1. Ta2RuGe2 in P4/mbm: PET-OMat-S (machine-learned potential) formation energy -0.22 eV per atom